DFT results

1. AsS2 (P2_1), Fe at the S position (Fe_S) (site 4 of 8), 1-in-16 replacement: rVV10 total spin magnetic moment of the cell 2 Bohr magnetons, maximum local spin moment 1.936 Bohr magnetons
2. YZnIn6 (P4/mmm), neutral antisite Zn on the Y sublattice (Zn_Y), 32 atoms per supercell: DFT (LDA) D(E) averaged from about 0.4 eV below to about 0.4 eV above EF 0.491 states/eV per atom
3. Sc6Ge2PTe3 (C2/m), (010) surface, 17.7 Å film: PET-OMAD-S (machine-learned potential) E_surf 1.29 J/m²
4. (001)-oriented K2VBr6 surface (C2/m), film thickness 17.8 Å: hybrid DFT (HSE06) total magnetic moment per atom 0.11 μB per atom
5. TlInCdGeSe4 (I222): MACE-MPA-0 (machine-learned potential) (remark: doubtful: the cell and its end members may not have kept one structure) ΔE_mix vs. I-42m Tl2CdGeSe4 and I-42m In2CdGeSe4 0.519 meV per atom
6. (001)-oriented Pd8AuIn2 surface (Immm), film thickness 18.0 Å: PET-OMat-S (machine-learned potential) E_surf 1.30 J/m²
7. Tl2ZrSe3 (P2_1/m): DFT (PBEsol) heat of formation -0.87 eV/atom
8. In7P4As2Sb (Imm2), Mg at the In position (Mg_In) (site 6 of 7), 1-in-14 replacement: PET-OMat-S (machine-learned potential) energy of substitution -0.18 eV
9. (10-10)-oriented Rh2NiZn3 surface (P-3m1), film thickness 3.6 Å: BEEF-vdW electron work function 4.79 eV
10. (110)-oriented Ba2CdP2 surface (Cmc2_1), film thickness 12.9 Å: DFT (r2SCAN) conduction band minimum below the vacuum level 1.54 eV
11. Hf3Si2 (P4/mbm), (101) surface, 4.8 Å film: DFT (r2SCAN) mean nearest-neighbor separation 2.610 Å, slab thickness between the outermost nuclei 3.920 Å, minimum interatomic distance 2.404 Å
12. (110)-oriented Mg5La2Y surface (I4/mmm), film thickness 12.9 Å: PET-MAD-S 1.6 (machine-learned potential) E_surf 0.83 J/m²
13. AgCu2PS4 (Pmn2_1), Mo at the P position (Mo_P), 1-in-4 replacement: DFT (r2SCAN) a 7.628 Å, lattice parameter b 6.337 Å, c 6.220 Å, average of the 4 shortest interatomic distances from the doping site 2.254 Å, change in average atomic volume 1.774 %
14. Co2AgCu (R3m): DFT (PBEsol) c12 133.9 GPa, c13 100.7 GPa, c33 288.2 GPa, c44 49.66 GPa, maximum local spin moment 1.697 Bohr magnetons, Poisson's ratio (Voigt–Reuss–Hill average) 0.328
15. Ag5In (P-62m), Ga at the In position (Ga_In), 1-in-6 replacement: hybrid DFT (HSE06) D(E) averaged from about 0.4 eV below to about 0.4 eV above EF 0.244 states/eV per atom
16. (100)-oriented Ti2Co3Al surface (Cmmm), film thickness 4.1 Å: r²SCAN+rVV10 (remark: doubtful) electron work function 4.54 eV
17. Ag2W2O7 (P-1), vanadium at the W position (5-fold site), 1-in-8 replacement: hybrid DFT (HSE06) theoretical max. energy gap near EF 3.064 eV, theoretical HOMO-LUMO gap 0.000 eV
18. (11-20)-oriented Sc3HfC2S2 surface (P3m1), film thickness 5.1 Å: hybrid DFT (HSE06) (remark: doubtful) D(E) averaged from about 0.2 eV below to about 0.2 eV above EF 0.294 states/eV per atom
19. YZr4Ru5 (P4/mmm): DFT (r2SCAN) D(E) averaged from about 0.4 eV below to about 0.4 eV above EF 0.283 states/eV per atom
20. In4P2AsSb (P3m1), Zn at the In position (Zn_In) (next to 3 P and 1 Sb), 1-in-16 replacement: hybrid DFT (HSE06) (remark: doubtful) total spin magnetic moment of the cell 0.000 Bohr magnetons, maximum local spin moment 0.000 Bohr magnetons
21. (110)-oriented chalcopyrite CuBSe2 surface, film thickness 3.7 Å: HSE06+BSE EB of the lowest-lying direct exciton 1.268 eV, energy of the first bright exciton 1.873 eV
22. CaZn2Si2 (I4/mmm), (100) surface, 8.3 Å film: vdW-DF3-opt2 electron work function 3.91 eV
23. Mo3TeSSe4 (Cm): GFN1-xTB (tight binding) (remark: doubtful: it relaxed to a cell whose proportions differ from the given one's by over 8%) average volume per atom 19.7 Å³ per atom
24. HfPtGa6 (R-3m), neutral vacant Pt site (Vac_Pt), 32-atom supercell, referenced to the pure elements: hybrid DFT (HSE06) (remark: doubtful: it includes the strain energy of another functional's geometry) formation energy E_f 2.47 eV
25. Bi3Te2S (P-3m1), Li at the Bi position (Li_Bi) (next to 6 Te), 1-in-18 replacement: hybrid DFT (HSE06) (remark: doubtful: it includes the strain energy of another functional's geometry) energy of substitution -0.69 eV
26. Ga2S2Te, As at the Te position (As_Te) in a sheet, 1-in-12 replacement: DFT (PBEsol) D(E) averaged from about 0.4 eV below to about 0.4 eV above EF 0.230 states/eV per atom
27. RhMn3Te8 (R-3m), sheet, thickness 1 layer: r²SCAN+rVV10 heat of formation -0.31 eV/atom
28. SrRhCoSi2 (I-4m2), neutral Co vacancy, 25-atom cell, from the pure elements: DFT (r2SCAN) formation energy E_f 1.62 eV
29. (001)-oriented Au5Ag2 surface (C2/c), film thickness 7.5 Å: DFT (r2SCAN) electron work function 4.69 eV
30. ZnSiO3 ilmenite, Ni at the Zn position (Ni_Zn), 1-in-8 replacement: DFT (r2SCAN) a 4.743 Å, c 13.75 Å, average of the 3 shortest interatomic distances from the doping site 2.012 Å, change in average atomic volume -0.401 %
31. MgCdZn2Se4 (Cm), (010) surface, 4.1 Å film: DFT (r2SCAN) IP 6.18 eV
32. (11-20)-oriented Hf2PSe surface (R3m), film thickness 5.4 Å: DFT (r2SCAN) D(E) averaged from about 0.2 eV below to about 0.2 eV above EF 0.427 states/eV per atom